Si(110), with one H on each top Si atom, then modified (added HF: 4.8 per nm²), recoil ejection of F from the surface, kick along the outward normal to the F atom, which has 1 F-Si bond to the surface and is outermost, 1.25 nm² cell at 0 K, one trajectory after a recoil of 8.576 eV by r2SCAN molecular dynamics → atomic-sphere magnetic moment of the F at t = 6 fs 0.00 Bohr magnetons, atomic-sphere magnetic moment of the F at t = 13.03 fs 0.00 Bohr magnetons, atomic-sphere magnetic moment of the F at t = 20.03 fs 0.00 Bohr magnetons, atomic-sphere magnetic moment of the F at t = 30.53 fs 0.43 Bohr magnetons, atomic-sphere magnetic moment of the F at t = 41.03 fs 0.52 Bohr magnetons, atomic-sphere magnetic moment of the F at t = 54.53 fs 0.56 Bohr magnetons